Calculated properties

[r2SCAN+D3(BJ)-ATM] TiNbCAs in P-3m1, (11-20) surface, 8.1 Å film: E_vac − E_F = 4.21 eV
[HSE12] AlLa₆Sb₂(101̄0) slab in P6̄2m, 22.0-Å-thick slab: E_vac − E_F = 2.73 eV